## Ga2Al2N3P in R3m
HSE06 results
remark: doubtful: it includes the strain energy of another functional's geometry
formation energy: -0.70 eV per atom